Calculated properties

Formula  Symmetry  Functional  E_f [eV per atom]
V4Ru11Ge5  #166  PBE  -0.24